Relaxed structures from a DFT study of CH3CH2O adsorbed on Ir(111) precovered with 1.9 (Cp) per nm²

They can include metastable forms and reference structures, such as a clean host or a free molecule. Learned potentials proposed many of the starting structures, and made any amorphous part.

A slab (C17H20Ir150O), relaxed in rev-vdW-DF2 with the first 100 atoms held:
188
Lattice="13.643 0 0 -6.8215 11.8152 0 0 0 30" pbc="T T F"
Ir 1.364 0.788 6
Ir 4.093 0.788 6
Ir 6.821 0.788 6
Ir 9.55 0.788 6
Ir 12.279 0.788 6
Ir 0 3.151 6
Ir 2.729 3.151 6
Ir 5.457 3.151 6
Ir 8.186 3.151 6
Ir 10.914 3.151 6
Ir -1.364 5.514 6
Ir 1.364 5.514 6
Ir 4.093 5.514 6
Ir 6.822 5.514 6
Ir 9.55 5.514 6
Ir -2.729 7.877 6
Ir 0 7.877 6
Ir 2.729 7.877 6
Ir 5.457 7.877 6
Ir 8.186 7.877 6
Ir -4.093 10.24 6
Ir -1.364 10.24 6
Ir 1.364 10.24 6
Ir 4.093 10.24 6
Ir 6.822 10.24 6
Ir 0 0 8.228
Ir 2.729 0 8.228
Ir 5.457 0 8.228
Ir 8.186 0 8.228
Ir 10.914 0 8.228
Ir -1.364 2.363 8.228
Ir 1.364 2.363 8.228
Ir 4.093 2.363 8.228
Ir 6.822 2.363 8.228
Ir 9.55 2.363 8.228
Ir -2.729 4.726 8.228
Ir 0 4.726 8.228
Ir 2.729 4.726 8.228
Ir 5.457 4.726 8.228
Ir 8.186 4.726 8.228
Ir -4.093 7.089 8.228
Ir -1.364 7.089 8.228
Ir 1.364 7.089 8.228
Ir 4.093 7.089 8.228
Ir 6.821 7.089 8.228
Ir -5.457 9.452 8.228
Ir -2.729 9.452 8.228
Ir 0 9.452 8.228
Ir 2.729 9.452 8.228
Ir 5.457 9.452 8.228
Ir 0 1.575 10.456
Ir 2.729 1.575 10.456
Ir 5.457 1.575 10.456
Ir 8.186 1.575 10.456
Ir 10.914 1.575 10.456
Ir -1.364 3.938 10.456
Ir 1.364 3.938 10.456
Ir 4.093 3.938 10.456
Ir 6.822 3.938 10.456
Ir 9.55 3.938 10.456
Ir -2.729 6.301 10.456
Ir 0 6.301 10.456
Ir 2.729 6.301 10.456
Ir 5.457 6.301 10.456
Ir 8.186 6.301 10.456
Ir -4.093 8.665 10.456
Ir -1.364 8.665 10.456
Ir 1.364 8.665 10.456
Ir 4.093 8.665 10.456
Ir 6.821 8.665 10.456
Ir -5.457 11.027 10.456
Ir -2.729 11.027 10.456
Ir 0 11.027 10.456
Ir 2.729 11.027 10.456
Ir 5.457 11.027 10.456
Ir 1.364 0.788 12.684
Ir 4.093 0.788 12.684
Ir 6.821 0.788 12.684
Ir 9.55 0.788 12.684
Ir 12.279 0.788 12.684
Ir 0 3.151 12.684
Ir 2.729 3.151 12.684
Ir 5.457 3.151 12.684
Ir 8.186 3.151 12.684
Ir 10.914 3.151 12.684
Ir -1.364 5.514 12.684
Ir 1.364 5.514 12.684
Ir 4.093 5.514 12.684
Ir 6.822 5.514 12.684
Ir 9.55 5.514 12.684
Ir -2.729 7.877 12.684
Ir 0 7.877 12.684
Ir 2.729 7.877 12.684
Ir 5.457 7.877 12.684
Ir 8.186 7.877 12.684
Ir -4.093 10.24 12.684
Ir -1.364 10.24 12.684
Ir 1.364 10.24 12.684
Ir 4.093 10.24 12.684
Ir 6.822 10.24 12.684
Ir 5.468 0.003 14.894
Ir 8.192 0.015 14.914
Ir 1.367 2.375 14.915
Ir 4.104 2.366 14.893
Ir 6.828 2.365 14.912
Ir 9.534 2.356 14.908
Ir 12.278 2.362 14.89
Ir -2.728 4.736 14.897
Ir 0.024 4.731 14.943
Ir 2.717 4.72 14.915
Ir 5.475 4.728 14.909
Ir 8.175 4.716 14.91
Ir -4.087 7.088 14.899
Ir -1.361 7.09 14.908
Ir 1.354 7.083 14.903
Ir 4.096 7.095 14.898
Ir 6.829 7.103 14.91
Ir -2.707 9.444 14.915
Ir -0.009 9.447 14.907
Ir 2.734 9.45 14.903
Ir 8.174 9.442 14.905
Ir 5.463 9.454 14.911
Ir -4.093 11.81 14.889
Ir 4.109 11.811 14.908
Ir 6.813 11.804 14.902
Ir -1.383 3.897 17.049
Ir 4.082 3.954 17.046
Ir -4.106 8.675 17.05
Ir 1.388 8.679 17.045
Ir 2.716 11.035 17.05
Ir -5.425 11.051 17.043
Ir -0.009 1.582 17.072
Ir 2.746 1.552 17.062
Ir 5.434 1.559 17.142
Ir 10.932 1.585 17.066
Ir 9.578 3.95 17.052
Ir -2.758 6.295 17.14
Ir 2.742 6.305 17.061
Ir 5.453 6.286 17.053
Ir 8.194 6.312 17.066
Ir -2.739 11.041 17.07
Ir 0.005 11.018 17.053
Ir 1.372 3.923 17.195
Ir 0.007 6.302 17.227
Ir 4.066 8.649 17.155
Ir 8.205 1.559 17.279
Ir 6.809 3.964 17.271
Ir 6.84 8.646 17.276
Ir -1.373 8.696 17.278
Ir 5.451 11.055 17.276
C 5.935 1.843 19.193
O 1.391 3.976 19.203
C -0.894 5.995 19.244
C -2.257 6.596 19.187
C 4.584 8.947 19.198
C 7.32 1.284 19.276
C 8.275 2.359 19.316
C 6.115 3.325 19.272
C 7.517 3.643 19.314
C 0.098 7.03 19.295
C -2.029 8.073 19.278
C -0.615 8.339 19.314
C 5.965 8.374 19.276
C 6.93 9.438 19.316
C 4.781 10.428 19.277
C 6.187 10.729 19.316
H 0.336 2.194 19.432
H 2.756 1.608 19.562
H -0.709 4.981 19.596
H 7.511 0.289 19.681
H 5.33 3.974 19.666
H 1.092 6.895 19.722
H 6.145 7.376 19.678
H -2.781 8.747 19.691
H 4.011 11.086 19.682
H 5.167 1.389 19.831
H 9.271 2.284 19.756
H 7.93 4.55 19.758
H -3.032 6.159 19.829
H 3.816 8.502 19.844
H -0.169 9.231 19.755
H 7.925 9.354 19.755
H 6.611 11.633 19.755
C 1.044 2.865 19.99
C 2.253 2.061 20.441
H 0.49 3.245 20.876
H 2.977 2.708 20.959
H 1.952 1.245 21.118

A slab (C17H20Ir150O), relaxed in rev-vdW-DF2 with the first 100 atoms held:
188
Lattice="13.643 0 0 -6.8215 11.8152 0 0 0 30" pbc="T T F"
Ir 1.364 0.788 6
Ir 4.093 0.788 6
Ir 6.821 0.788 6
Ir 9.55 0.788 6
Ir 12.279 0.788 6
Ir 0 3.151 6
Ir 2.729 3.151 6
Ir 5.457 3.151 6
Ir 8.186 3.151 6
Ir 10.914 3.151 6
Ir -1.364 5.514 6
Ir 1.364 5.514 6
Ir 4.093 5.514 6
Ir 6.822 5.514 6
Ir 9.55 5.514 6
Ir -2.729 7.877 6
Ir 0 7.877 6
Ir 2.729 7.877 6
Ir 5.457 7.877 6
Ir 8.186 7.877 6
Ir -4.093 10.24 6
Ir -1.364 10.24 6
Ir 1.364 10.24 6
Ir 4.093 10.24 6
Ir 6.822 10.24 6
Ir 0 0 8.228
Ir 2.729 0 8.228
Ir 5.457 0 8.228
Ir 8.186 0 8.228
Ir 10.914 0 8.228
Ir -1.364 2.363 8.228
Ir 1.364 2.363 8.228
Ir 4.093 2.363 8.228
Ir 6.822 2.363 8.228
Ir 9.55 2.363 8.228
Ir -2.729 4.726 8.228
Ir 0 4.726 8.228
Ir 2.729 4.726 8.228
Ir 5.457 4.726 8.228
Ir 8.186 4.726 8.228
Ir -4.093 7.089 8.228
Ir -1.364 7.089 8.228
Ir 1.364 7.089 8.228
Ir 4.093 7.089 8.228
Ir 6.821 7.089 8.228
Ir -5.457 9.452 8.228
Ir -2.729 9.452 8.228
Ir 0 9.452 8.228
Ir 2.729 9.452 8.228
Ir 5.457 9.452 8.228
Ir 0 1.575 10.456
Ir 2.729 1.575 10.456
Ir 5.457 1.575 10.456
Ir 8.186 1.575 10.456
Ir 10.914 1.575 10.456
Ir -1.364 3.938 10.456
Ir 1.364 3.938 10.456
Ir 4.093 3.938 10.456
Ir 6.822 3.938 10.456
Ir 9.55 3.938 10.456
Ir -2.729 6.301 10.456
Ir 0 6.301 10.456
Ir 2.729 6.301 10.456
Ir 5.457 6.301 10.456
Ir 8.186 6.301 10.456
Ir -4.093 8.665 10.456
Ir -1.364 8.665 10.456
Ir 1.364 8.665 10.456
Ir 4.093 8.665 10.456
Ir 6.821 8.665 10.456
Ir -5.457 11.027 10.456
Ir -2.729 11.027 10.456
Ir 0 11.027 10.456
Ir 2.729 11.027 10.456
Ir 5.457 11.027 10.456
Ir 1.364 0.788 12.684
Ir 4.093 0.788 12.684
Ir 6.821 0.788 12.684
Ir 9.55 0.788 12.684
Ir 12.279 0.788 12.684
Ir 0 3.151 12.684
Ir 2.729 3.151 12.684
Ir 5.457 3.151 12.684
Ir 8.186 3.151 12.684
Ir 10.914 3.151 12.684
Ir -1.364 5.514 12.684
Ir 1.364 5.514 12.684
Ir 4.093 5.514 12.684
Ir 6.822 5.514 12.684
Ir 9.55 5.514 12.684
Ir -2.729 7.877 12.684
Ir 0 7.877 12.684
Ir 2.729 7.877 12.684
Ir 5.457 7.877 12.684
Ir 8.186 7.877 12.684
Ir -4.093 10.24 12.684
Ir -1.364 10.24 12.684
Ir 1.364 10.24 12.684
Ir 4.093 10.24 12.684
Ir 6.822 10.24 12.684
Ir 2.722 0.011 14.933
Ir 5.454 0.013 14.909
Ir 8.184 0.012 14.897
Ir 4.089 2.345 14.945
Ir -1.361 2.366 14.891
Ir 1.375 2.354 14.915
Ir 6.818 2.362 14.909
Ir 9.533 2.35 14.908
Ir -2.731 4.728 14.885
Ir -0.003 4.747 14.911
Ir 2.73 4.733 14.903
Ir 5.46 4.721 14.894
Ir 8.179 4.722 14.901
Ir -4.088 7.107 14.912
Ir -1.354 7.085 14.896
Ir 1.362 7.094 14.912
Ir 4.086 7.086 14.901
Ir 6.824 7.095 14.9
Ir -2.744 9.449 14.91
Ir 0.011 9.448 14.906
Ir 2.713 9.448 14.914
Ir 5.462 9.448 14.902
Ir -5.452 9.451 14.908
Ir -6.798 11.805 14.91
Ir 4.093 11.814 14.889
Ir 1.352 3.932 17.047
Ir 4.08 3.978 17.049
Ir -1.378 8.672 17.037
Ir -2.703 11.022 17.046
Ir -0.001 11.016 17.037
Ir -0.032 1.58 17.068
Ir 10.93 1.574 17.075
Ir -1.378 3.925 17.079
Ir 6.83 3.972 17.137
Ir 9.586 3.951 17.052
Ir -2.731 6.273 17.061
Ir 5.454 6.3 17.069
Ir 8.192 6.271 17.056
Ir 6.789 8.646 17.139
Ir 4.113 8.68 17.053
Ir 2.755 11.043 17.066
Ir 5.431 11.047 17.053
Ir 2.709 1.602 17.179
Ir 5.459 1.572 17.236
Ir 2.749 6.288 17.164
Ir 8.221 1.575 17.273
Ir -0.024 6.284 17.28
Ir -4.08 8.627 17.26
Ir 1.381 8.702 17.263
Ir -5.477 11.03 17.258
O 2.768 1.709 19.199
C 5.654 2.501 19.246
C 6.848 3.392 19.186
C 2.199 6.602 19.203
C 7.293 8.904 19.189
C 6.07 1.129 19.3
C 7.561 1.107 19.315
C 8.022 2.469 19.274
C 0.798 6.073 19.288
C -0.133 7.168 19.306
C 2.044 8.09 19.266
C 8.663 8.31 19.261
C 0.647 8.435 19.3
C -4.001 9.361 19.311
C 7.511 10.381 19.275
C -4.724 10.658 19.309
H 1.55 3.362 19.397
H 4.676 2.831 19.598
H 8.832 7.302 19.642
H 5.47 0.331 19.739
H 0.747 1.811 19.683
H 8.982 2.795 19.677
H 0.575 5.104 19.73
H -1.133 7.105 19.738
H 2.836 8.729 19.66
H 0.25 9.353 19.736
H 6.749 11.049 19.678
H -4.284 11.584 19.686
H 8.125 0.284 19.755
H 6.851 4.286 19.821
H 6.513 8.462 19.821
H -3.009 9.261 19.754
C 1.714 2.347 19.854
H 2.954 6.145 19.857
C 2.018 2.476 21.339
H 2.931 3.069 21.5
H 2.167 1.483 21.792
H 1.182 2.97 21.858

A slab (C17H20Ir150O), relaxed in rev-vdW-DF2 with the first 100 atoms held:
188
Lattice="13.643 0 0 -6.8215 11.8152 0 0 0 30" pbc="T T F"
Ir 1.364 0.788 6
Ir 4.093 0.788 6
Ir 6.821 0.788 6
Ir 9.55 0.788 6
Ir 12.279 0.788 6
Ir 0 3.151 6
Ir 2.729 3.151 6
Ir 5.457 3.151 6
Ir 8.186 3.151 6
Ir 10.914 3.151 6
Ir -1.364 5.514 6
Ir 1.364 5.514 6
Ir 4.093 5.514 6
Ir 6.822 5.514 6
Ir 9.55 5.514 6
Ir -2.729 7.877 6
Ir 0 7.877 6
Ir 2.729 7.877 6
Ir 5.457 7.877 6
Ir 8.186 7.877 6
Ir -4.093 10.24 6
Ir -1.364 10.24 6
Ir 1.364 10.24 6
Ir 4.093 10.24 6
Ir 6.822 10.24 6
Ir 0 0 8.228
Ir 2.729 0 8.228
Ir 5.457 0 8.228
Ir 8.186 0 8.228
Ir 10.914 0 8.228
Ir -1.364 2.363 8.228
Ir 1.364 2.363 8.228
Ir 4.093 2.363 8.228
Ir 6.822 2.363 8.228
Ir 9.55 2.363 8.228
Ir -2.729 4.726 8.228
Ir 0 4.726 8.228
Ir 2.729 4.726 8.228
Ir 5.457 4.726 8.228
Ir 8.186 4.726 8.228
Ir -4.093 7.089 8.228
Ir -1.364 7.089 8.228
Ir 1.364 7.089 8.228
Ir 4.093 7.089 8.228
Ir 6.821 7.089 8.228
Ir -5.457 9.452 8.228
Ir -2.729 9.452 8.228
Ir 0 9.452 8.228
Ir 2.729 9.452 8.228
Ir 5.457 9.452 8.228
Ir 0 1.575 10.456
Ir 2.729 1.575 10.456
Ir 5.457 1.575 10.456
Ir 8.186 1.575 10.456
Ir 10.914 1.575 10.456
Ir -1.364 3.938 10.456
Ir 1.364 3.938 10.456
Ir 4.093 3.938 10.456
Ir 6.822 3.938 10.456
Ir 9.55 3.938 10.456
Ir -2.729 6.301 10.456
Ir 0 6.301 10.456
Ir 2.729 6.301 10.456
Ir 5.457 6.301 10.456
Ir 8.186 6.301 10.456
Ir -4.093 8.665 10.456
Ir -1.364 8.665 10.456
Ir 1.364 8.665 10.456
Ir 4.093 8.665 10.456
Ir 6.821 8.665 10.456
Ir -5.457 11.027 10.456
Ir -2.729 11.027 10.456
Ir 0 11.027 10.456
Ir 2.729 11.027 10.456
Ir 5.457 11.027 10.456
Ir 1.364 0.788 12.684
Ir 4.093 0.788 12.684
Ir 6.821 0.788 12.684
Ir 9.55 0.788 12.684
Ir 12.279 0.788 12.684
Ir 0 3.151 12.684
Ir 2.729 3.151 12.684
Ir 5.457 3.151 12.684
Ir 8.186 3.151 12.684
Ir 10.914 3.151 12.684
Ir -1.364 5.514 12.684
Ir 1.364 5.514 12.684
Ir 4.093 5.514 12.684
Ir 6.822 5.514 12.684
Ir 9.55 5.514 12.684
Ir -2.729 7.877 12.684
Ir 0 7.877 12.684
Ir 2.729 7.877 12.684
Ir 5.457 7.877 12.684
Ir 8.186 7.877 12.684
Ir -4.093 10.24 12.684
Ir -1.364 10.24 12.684
Ir 1.364 10.24 12.684
Ir 4.093 10.24 12.684
Ir 6.822 10.24 12.684
Ir -0.001 -0.001 14.892
Ir 8.179 0.014 14.918
Ir 10.914 0.003 14.898
Ir -1.349 2.344 14.947
Ir 4.07 2.345 14.936
Ir 1.364 2.365 14.879
Ir 6.832 2.35 14.91
Ir 9.55 2.363 14.911
Ir -0.006 4.732 14.885
Ir 2.738 4.739 14.892
Ir 5.464 4.736 14.912
Ir 8.199 4.713 14.905
Ir 10.898 4.721 14.913
Ir -4.088 7.098 14.908
Ir -1.365 7.109 14.905
Ir 1.372 7.095 14.895
Ir 4.097 7.09 14.909
Ir 6.809 7.073 14.903
Ir -2.729 9.446 14.911
Ir -0.01 9.441 14.917
Ir 5.441 9.441 14.907
Ir 8.192 9.43 14.904
Ir 2.745 9.453 14.918
Ir -4.087 11.811 14.901
Ir -1.365 11.806 14.898
Ir 6.804 3.944 17.047
Ir 1.353 3.991 17.049
Ir 6.833 8.662 17.043
Ir -5.494 10.985 17.017
Ir 0.029 1.589 17.136
Ir 2.72 1.608 17.13
Ir 5.441 1.57 17.074
Ir 10.94 1.557 17.141
Ir 4.098 3.91 17.055
Ir -1.33 3.969 17.054
Ir -2.721 6.281 17.053
Ir 0.006 6.3 17.065
Ir 2.708 6.294 17.142
Ir 8.183 6.295 17.057
Ir 1.35 8.671 17.053
Ir -2.729 11.049 17.131
Ir 0.009 11.036 17.061
Ir 2.733 11.015 17.057
Ir 5.458 11.04 17.069
Ir 8.165 1.555 17.284
Ir 9.559 3.962 17.273
Ir 5.469 6.274 17.281
Ir -4.124 8.653 17.274
Ir -1.343 8.664 17.286
Ir 4.085 8.695 17.28
O 1.381 1.378 18.832
C 10.448 1.856 19.193
C 3.202 6.58 19.194
C -2.742 10.496 19.187
C 9.07 1.283 19.279
C 8.101 2.346 19.321
C 10.252 3.337 19.27
C 8.846 3.638 19.316
C 4.58 6.001 19.278
C 5.549 7.063 19.319
C 3.404 8.061 19.277
C -3.493 8.221 19.316
C -2.001 8.217 19.324
C 4.811 8.358 19.318
C -3.93 9.591 19.267
C -1.559 9.585 19.28
H 1.306 3.376 19.443
H 8.892 0.284 19.679
H 11.028 3.994 19.667
H 4.754 5.002 19.681
H 2.633 8.72 19.678
H -4.886 9.942 19.66
H -0.604 9.927 19.682
H 11.225 1.411 19.827
H 7.11 2.258 19.767
H 8.424 4.54 19.762
H 2.425 6.139 19.83
H 6.541 6.974 19.765
H -4.064 7.409 19.769
H -1.432 7.4 19.769
H 5.237 9.261 19.757
H -2.745 11.396 19.812
C 1.383 2.353 19.881
H 3.528 2.398 20.083
H 0.471 2.18 20.483
C 2.642 2.224 20.715
H 2.717 1.219 21.158
H 2.635 2.965 21.529

A slab (C17H20Ir150O), relaxed in rev-vdW-DF2 with the first 100 atoms held:
188
Lattice="13.643 0 0 -6.8215 11.8152 0 0 0 30" pbc="T T F"
Ir 1.364 0.788 6
Ir 4.093 0.788 6
Ir 6.821 0.788 6
Ir 9.55 0.788 6
Ir 12.279 0.788 6
Ir 0 3.151 6
Ir 2.729 3.151 6
Ir 5.457 3.151 6
Ir 8.186 3.151 6
Ir 10.914 3.151 6
Ir -1.364 5.514 6
Ir 1.364 5.514 6
Ir 4.093 5.514 6
Ir 6.822 5.514 6
Ir 9.55 5.514 6
Ir -2.729 7.877 6
Ir 0 7.877 6
Ir 2.729 7.877 6
Ir 5.457 7.877 6
Ir 8.186 7.877 6
Ir -4.093 10.24 6
Ir -1.364 10.24 6
Ir 1.364 10.24 6
Ir 4.093 10.24 6
Ir 6.822 10.24 6
Ir 0 0 8.228
Ir 2.729 0 8.228
Ir 5.457 0 8.228
Ir 8.186 0 8.228
Ir 10.914 0 8.228
Ir -1.364 2.363 8.228
Ir 1.364 2.363 8.228
Ir 4.093 2.363 8.228
Ir 6.822 2.363 8.228
Ir 9.55 2.363 8.228
Ir -2.729 4.726 8.228
Ir 0 4.726 8.228
Ir 2.729 4.726 8.228
Ir 5.457 4.726 8.228
Ir 8.186 4.726 8.228
Ir -4.093 7.089 8.228
Ir -1.364 7.089 8.228
Ir 1.364 7.089 8.228
Ir 4.093 7.089 8.228
Ir 6.821 7.089 8.228
Ir -5.457 9.452 8.228
Ir -2.729 9.452 8.228
Ir 0 9.452 8.228
Ir 2.729 9.452 8.228
Ir 5.457 9.452 8.228
Ir 0 1.575 10.456
Ir 2.729 1.575 10.456
Ir 5.457 1.575 10.456
Ir 8.186 1.575 10.456
Ir 10.914 1.575 10.456
Ir -1.364 3.938 10.456
Ir 1.364 3.938 10.456
Ir 4.093 3.938 10.456
Ir 6.822 3.938 10.456
Ir 9.55 3.938 10.456
Ir -2.729 6.301 10.456
Ir 0 6.301 10.456
Ir 2.729 6.301 10.456
Ir 5.457 6.301 10.456
Ir 8.186 6.301 10.456
Ir -4.093 8.665 10.456
Ir -1.364 8.665 10.456
Ir 1.364 8.665 10.456
Ir 4.093 8.665 10.456
Ir 6.821 8.665 10.456
Ir -5.457 11.027 10.456
Ir -2.729 11.027 10.456
Ir 0 11.027 10.456
Ir 2.729 11.027 10.456
Ir 5.457 11.027 10.456
Ir 1.364 0.788 12.684
Ir 4.093 0.788 12.684
Ir 6.821 0.788 12.684
Ir 9.55 0.788 12.684
Ir 12.279 0.788 12.684
Ir 0 3.151 12.684
Ir 2.729 3.151 12.684
Ir 5.457 3.151 12.684
Ir 8.186 3.151 12.684
Ir 10.914 3.151 12.684
Ir -1.364 5.514 12.684
Ir 1.364 5.514 12.684
Ir 4.093 5.514 12.684
Ir 6.822 5.514 12.684
Ir 9.55 5.514 12.684
Ir -2.729 7.877 12.684
Ir 0 7.877 12.684
Ir 2.729 7.877 12.684
Ir 5.457 7.877 12.684
Ir 8.186 7.877 12.684
Ir -4.093 10.24 12.684
Ir -1.364 10.24 12.684
Ir 1.364 10.24 12.684
Ir 4.093 10.24 12.684
Ir 6.822 10.24 12.684
Ir 10.918 0.002 14.91
Ir 1.357 2.379 14.92
Ir 4.095 2.364 14.886
Ir 6.826 2.368 14.897
Ir 9.569 2.361 14.915
Ir 12.267 2.359 14.902
Ir -2.729 4.734 14.891
Ir 0.008 4.734 14.931
Ir 2.707 4.72 14.923
Ir 5.46 4.749 14.901
Ir 8.186 4.747 14.906
Ir -1.363 7.089 14.911
Ir 1.351 7.085 14.904
Ir 4.105 7.079 14.912
Ir 6.822 7.086 14.915
Ir 9.551 7.077 14.928
Ir -2.713 9.441 14.915
Ir -0.01 9.439 14.903
Ir 8.178 9.44 14.898
Ir 2.733 9.456 14.904
Ir 5.468 9.461 14.928
Ir -4.101 11.808 14.889
Ir -1.36 11.807 14.883
Ir 1.378 11.808 14.9
Ir 6.807 11.799 14.895
Ir 0.016 1.565 17.033
Ir -1.382 3.922 17.042
Ir 6.813 3.899 17.046
Ir 4.057 8.643 17.04
Ir -4.088 8.707 17.038
Ir 1.385 8.681 17.047
Ir 2.744 1.55 17.071
Ir 5.456 1.571 17.075
Ir 8.148 1.589 17.053
Ir 4.096 3.915 17.063
Ir 9.555 3.942 17.065
Ir -2.729 6.285 17.136
Ir 2.734 6.298 17.063
Ir 6.836 8.679 17.138
Ir -5.44 11.033 17.064
Ir -2.729 11.051 17.073
Ir -0.011 11.055 17.065
Ir 1.395 3.91 17.188
Ir 0.021 6.3 17.237
Ir 2.698 11.021 17.152
Ir 10.897 1.61 17.268
Ir 5.426 6.285 17.282
Ir 8.203 6.293 17.266
Ir -1.366 8.703 17.278
Ir 5.464 11.021 17.269
O 1.166 3.792 19.188
C -2.222 6.587 19.188
C 6.814 8.097 19.19
C 3.212 11.35 19.196
C 12.384 0.012 19.31
C 10.24 1.015 19.272
C 11.648 1.307 19.31
C 6.104 5.808 19.316
C 7.592 5.829 19.31
C -0.851 6.001 19.252
C 0.126 7.05 19.295
C 5.64 7.168 19.277
C 8.008 7.203 19.263
C -2.009 8.07 19.276
C -0.599 8.351 19.309
C 4.588 10.77 19.269
H 2.216 2.006 19.44
H 3.869 3.834 19.571
H -0.642 4.991 19.608
H 9.471 1.677 19.672
H 12.086 2.212 19.736
H 8.176 5.018 19.748
H 1.124 6.933 19.72
H 4.682 7.48 19.697
H 8.954 7.565 19.664
H -2.757 8.744 19.698
H 4.756 9.777 19.684
H 6.559 11.735 19.746
H 5.552 4.985 19.768
H -2.983 6.137 19.838
H 6.821 8.98 19.842
H -0.166 9.25 19.75
H 2.444 10.913 19.847
C 1.957 2.949 19.99
C 3.238 3.617 20.455
H 1.336 2.652 20.861
H 3.022 4.567 20.97
H 3.808 2.957 21.128
